formula & space group & case & theory & remark & E_f [eV atom⁻¹] \\
\hline
CsRbIn2O2 & Cm & - & optB86b-vdW & doubtful: it includes the strain energy of another functional's geometry & -1.23 \\
ZrCu3 intermetallic & P63/mmc, #194 & - & GAM & doubtful: it includes the strain energy of another functional's geometry & 0.05 \\
Co2PtNiCu4 intermetallic & P3m1, #156 & - & r2SCAN+rVV10 & doubtful: it includes the strain energy of another functional's geometry & 0.09 \\
chalcopyrite silver aluminium selenide & - & - & PET-OMat-S (machine-learned potential) & - & -0.62 \\
LaZrPd2Sb2 (lanthanum zirconium palladium antimonide) & P-3m1, #164 & - & HSE06 & doubtful: it includes the strain energy of another functional's geometry & -1.15 \\
Hf2MoPtSi2 (hafnium molybdenum platinum silicide) & Pmc21, #26 & - & HSE06 & doubtful: it includes the strain energy of another functional's geometry & -0.90 \\
LaPd5Ag2 intermetallic & I4/mmm, #139 & - & AM05 & doubtful: it includes the strain energy of another functional's geometry & -0.37 \\
Hf2TiSe6 (hafnium titanium selenide) & P-31m, #162 & 2D sheet, 1 layer thick & PET-OMat-S (machine-learned potential) & doubtful: it includes the strain energy of another functional's geometry & -1.25 \\
Sc3PdO & Cmcm & - & PBEsol & - & -1.63 \\
BaMgO2 (barium magnesium oxide) & P4/nmm, #129 & - & MACE-MPA-0 (machine-learned potential) & - & -2.69 \\
CsH2AsO4 & Fdd2 & - & TPSS & doubtful: it includes the strain energy of another functional's geometry & -1.33 \\
Zr5BN4 & I4/m, #87 & - & r2SCAN & doubtful & -1.76 \\